Computed values

r²SCAN gives a (010)-oriented surface of intermetallic Pt3Ni4 (#71) (5.4-Å-thick slab) a net moment of 0.68 μB per atom.
PBEsol predicts that a germanium-on-silicon substitution in Y4SiAsS2 (#10) (1/4 substitution) has a substitution energy of -0.34 eV.
PBEsol predicts that a neutral silver-on-copper antisite (site 1 of 2) in silver copper iodide (AgCu2I4) (#82) (periodic cell with 35 atoms) has a density of states within about 0.4 eV of the Fermi level of 0.679 states/eV per atom.
r²SCAN+SOC predicts that a neutral gallium-on-titanium antisite in titanium molybdenum gallium carbide (TiMo2GaC2) (#194) (48 atoms per supercell, pure elements as reference) has a defect formation energy of 5.42 eV.
OFR2 gives V7ZrC4S4 (#36) (far configuration) (remark: doubtful: it includes the strain energy of another functional's geometry) an interaction energy of the pair (negative for attraction) of -0.044 eV.
HSE06 gives a neutral hafnium vacancy defect in magnesium hafnium tantalum nitride (Mg3Hf2TaN6) (#12) (periodic cell with 36 atoms) a density of states within about 0.4 eV of the Fermi level of 0.231 states/eV per atom.
r²SCAN predicts that a (110)-oriented surface of intermetallic CaLaInGa (#216) (5.3-Å-thick slab) has a work function of 3.24 eV.
HSE06 gives Ru4RhNi (P3m1) a density of states within about 0.2 eV of the Fermi level of 0.708 states/eV per atom.
HSE12s gives a (001)-oriented surface of germanium ditelluride (#15) (17.2-Å-thick slab) a calculated smallest direct gap of 1.079 eV.
PBEsol predicts that the (110) surface of Ga2SnTe (I-42d) (10.9 Å film) has a surface energy of 0.50 J/m².
r²SCAN+SOC predicts that a bismuth-on-silicon substitution (6-fold site) in platinum silicide (Pt2Si3) (#194) (2.38% Bi substitution) has a density of states within about 0.4 eV of the Fermi level of 0.267 states/eV per atom.
PBEsol predicts that an indium-on-tin substitution in NiAs-type CuSn (25% In substitution) has a density of states within about 0.4 eV of the Fermi level of 0.306 states/eV per atom.
r²SCAN gives a neutral nickel-on-titanium antisite in barium titanium nickel arsenide (BaTiNiAs2) (#119) (periodic cell with 25 atoms) (remark: doubtful: the moment doesn't fit the electron count, so bands are partly filled on this k-mesh) a calculated gap between filled and empty levels of 0.000 eV.
PET-OMat-S (machine-learned potential) predicts that a neutral neptunium vacancy defect in NaCl-type neptunium nitride (N-rich limit, 32-atom supercell) has a defect formation energy of 0.65 eV.
HSE06 gives a neutral platinum-on-ruthenium antisite (6-fold site) in intermetallic La8Ru3Pt2 (#2) (periodic cell with 26 atoms) a density of states within about 0.4 eV of the Fermi level of 0.578 states/eV per atom.
SevenNet-l3i5 (machine-learned potential) gives yttrium lutetium copper oxide (YLuCu4O8) (#82) a transverse speed of sound in a polycrystal of 2.767 km/s and an elastic Debye temperature of 417.2 K.